Simulation summary

Within HSEsol, ruthenium dioxide (Pa-3) (remark: in its own antiferromagnetic order) is found to have a magnetic moment per atom of 0.00 μ_B/atom.